Calculated properties

Crystal	Symmetry	System	Theory	Remark	Result	observed
TaSiC$_2$(11-20) surface	R3m	6.4 Å thin film	r2SCAN meta-GGA	-	E$_{vac}$ − E$_{CBM}$ 4.04 eV	-
AlCu(10-10) surface	R-3m	6.4 Å thin film	DFT (PBE)	-	near-Fermi-level density of states (DOS, window half-width ≈ 0.2 eV) 0.315 states/eV per atom	-
HfWO4	P21	(100) surface, 9.8 Å film	HSE03	-	ionization potential 4.94 eV	-
Pt	-	neutral single vacancy, 27-atom simulation cell, with respect to the elemental phases	EAM (force field)	-	defect formation enthalpy ΔH$_f$ 1.95 eV	Pt (Fm-3m): vacancy formation energy = 1.5 eV (approximate value)
La$_2$TaNbO$_8$	P2	neutral tantalum self-interstitial, 24 atoms per supercell	r2SCAN meta-GGA	-	net spin magnetic moment per cell 1 μ_B; maximum site-projected spin moment 0.411 μ_B	-
Si$_2$COS	Cc	-	MACE-MPA-0 (machine-learned potential)	-	Debye temperature derived from elastic moduli 534.6 K	-
GaSb(1 0 0) surface	I-4m2	13.6 Å thin film	DFT-LDA	doubtful: it includes the strain energy of another functional's geometry	surface energy γ 0.58 J/m2	-
delta-WN	P-6m2	S substituting for N, 1 in 18	DFT-LDA	-	near-Fermi-level density of states (DOS, window half-width ≈ 0.4 eV) 0.498 states/eV per atom	-